DFT results

We ran scalar-relativistic ωB97M-V on an isolated Ni⁰–La⁰ atom pair (lowest electronic state found, classical scattering by the repulsive part of the potential, by centre-of-mass energy) (remark: not checked against measurements) and found that its transport cross section at 100 eV is 4.07 Å², its transport cross section at 300 eV is 2.69 Å², its transport cross section at 1000 eV is 1.55 Å² and its transport cross section at 3000 eV is 0.830 Å².